Calculated properties

tetragonal ScTaO₄ (P-4m2) by SevenNet-0 (machine-learned potential) => lowest optical phonon at the zone centre (negative if imaginary) -124.6 cm⁻¹
Cs2AuGaCl6 (Fm-3m) by r²SCAN => volume 27.1 Å³/atom